Calculated properties

clean Si(111)-2×2 with adatoms, band of the antisymmetric Si-H stretch of SiH3 bonded to Si (2 modes per cell) at the reacting site after the step SiH4(g) → SiH3* + H* (at an adatom and the nearest rest atom (bare Si and bare Si)), in-plane cell area of 1.5 nm² by GGA-PBEsol (remark: not checked against measurements; the product may have lower forms; rough, from few k-points) -> IIR per cell (in-plane, x + y) 320 km/mol
amorphous SiO2 with 4.1 Si-CH3 per nm², band of the symmetric Si-C stretch of CH3 bonded to Si (mixed with the rock of CH3 bonded to Si; motion of the slab's own bonds; one mode per cell), in-plane cell area of 1.5 nm² by GGA-PBEsol (remark: not checked against measurements; one small patch, and a learned potential made the glass; less sure, as it couples to atoms that were held) -> IR intensity per cell with the field normal to the surface 2.5 km/mol